r2SCAN run on tetragonal SrAu2F8 in I422 finished: absolute value of the nuclear quadrupole coupling constant of gold = 300 MHz, Au NQR frequency ν_NQR (highest line) = 150 MHz
HSE06 run on alpha-quartz SiO2, C at the O position next to Al at the Si position (CO–AlSi) (remark: Al_Si–C_O(0) is lower with its parts further apart) finished: (+/0) charge transition level above the VBM = 3.65 eV, donor ionization energy (+/0) = 4.16 eV
r2SCAN with HSE06 band edges run on cubic BaZn3Sn4O12 in Im-3, Sn vacancy (VSn), in the growth that favours it most finished: formation energy at the VBM for charge state +3 = 2.91 eV, formation energy at the VBM for charge state 0 = 6.37 eV, formation energy at the VBM for charge state -1 = 8.36 eV, formation energy at the VBM for charge state -2 = 10.39 eV, formation energy at the VBM for charge state -4 = 13.54 eV
r2SCAN+U+rVV10 run on triclinic FeCl6 in P-1 finished: VB1–VB2 splitting in the spin channel of the VBM = 0.03 eV
r2SCAN with spin–orbit coupling run on Hf5Co4Pt in P4/mmm finished: anisotropy constant K = 0.42 MJ/m³, MAE = 0.11 meV per magnetic atom
r2SCAN run on tetragonal LiAuO2 in I4122 finished: absolute value of the nuclear quadrupole coupling constant of gold = 338 MHz, Au NQR frequency ν_NQR (highest line) = 173 MHz
r2SCAN run on tetragonal La2ScGe2 in P4/mbm finished: Curie temp. = 46 K, mean-field ordering temperature = 56 K, ΘCW = 56 K
HSE06 run on Rb3Li2AgF9 in P-3m1 finished: calculated Eg = 0.94 eV
r2SCAN+rVV10 run on I-42d CdSnAs2(110) on Pmna PdP2O6(010) finished: interfacial work of separation = 0.92 J m-2, shortest nearest-neighbour distance across the interface = 2.24 Å, interface dipole (ID) = -1.43 eV
r2SCAN with spin–orbit coupling run on TaMn2Pt9 in P4/mmm finished: anisotropy constant K = -2.51 MJ/m³, MAE = -1.4 meV per magnetic atom
r2SCAN with HSE06 band edges run on orthorhombic Ba5Si2N6 in P212121, N interstitial (N(i)), in equilibrium with the phases into which the crystal would decompose finished: formation energy at the VBM for charge state +1 = 0.63 eV, formation energy at the VBM for charge state 0 = 1.49 eV
HSE06 with spin–orbit coupling run on Al0.25Ga0.75N/In0.1875Ga0.8125N on GaN(0001) (remark: this method failed a lab check: barrier for holes) finished: valence-band edge of Al0.25Ga0.75N above that of In0.1875Ga0.8125N = -0.374 eV
r2SCAN run on rhombohedral MnIO2 in R-3m finished: Néel temperature = 241 K, mean-field ordering temperature = 308 K, ΘCW = 233 K, total magnon bandwidth W_mag = 47 meV
r2SCAN run on Ta2V3Ir in P63/mmc finished: principal EFG component Vzz at the Ir site = -14.5 ×10²¹ V/m², EFG asymmetry parameter η at the Ir site = 0.00
r2SCAN run on Mg3AuBi in P21/m, 197Au Mössbauer spectrum finished: Mössbauer quadrupole splitting of gold = 2.66 mm/s, principal EFG component Vzz at the Au site = 25.1 ×10²¹ V/m², EFG asymmetry parameter η at the Au site = 0.07
r2SCAN run on Bi2W2O9 in Pbcn finished: αh = 4.09, binding energy of the hole polaron = 243 meV, polaron-renormalized hole effective mass = 8.7 m_e
HSE06 run on trigonal Sc4In2O9 in P-3c1, Sc vacancy (VSc), site 4d at 1/3 2/3 0.31 (remark: further charges may be stable) finished: (+/−) charge transition level above the VBM = 1.54 eV, (+/−) charge transition level below the CBM = 3.88 eV
r2SCAN run on orthorhombic KNOF2 in Pnma, neutral O vacancy (VO), O-rich finished: unrelaxed defect formation energy = 5.68 eV, net magnetic moment change Δμ = 0.0 μ_B
r2SCAN run on tetragonal BaAuGa2Ge in I-4m2 finished: absolute value of the nuclear quadrupole coupling constant of gold = 177 MHz, Au NQR frequency ν_NQR (highest line) = 88.5 MHz
r2SCAN run on rhombohedral AgIn12Ga6 in R-3 finished: convex hull distance ΔE_hull = 80 meV atom⁻¹
r2SCAN+rVV10 run on Zr(0001) (P63/mmc) grown on GaPO4(0001) (P3121) (remark: this method failed a lab check: work of separation) finished: interfacial work of separation = 2.72 J m-2
r2SCAN run on monoclinic NaMgIrH4 in P21/m finished: principal EFG component Vzz at the Ir site = -15.3 ×10²¹ V/m², EFG asymmetry parameter η at the Ir site = 0.22, absolute value of the nuclear quadrupole coupling constant of iridium = 301 MHz, Ir NQR frequency ν_NQR (highest line) = 152 MHz
r2SCAN with spin–orbit coupling run on tetragonal Mg2CoRh5B2 in P4/mbm finished: anisotropy constant K = -0.33 MJ/m³, MAE = -0.26 meV per magnetic atom
r2SCAN with spin–orbit coupling run on triclinic Ba3Te4O11 in P-1, valence-band holes (remark: The holes are so heavy that they may hop rather than move in bands, which the calculation assumes) finished: peak τ-scaled power factor σS²/τ at 300 K = 4.1 ×10¹⁰ W/(m K² s), peak τ-scaled power factor σS²/τ at 600 K = 4.0 ×10¹⁰ W/(m K² s), peak τ-scaled power factor σS²/τ at 900 K = 3.6 ×10¹⁰ W/(m K² s)